[r2SCAN] CeHf3O8 (space group P1, no. 1): low-frequency dielectric constant = 28.1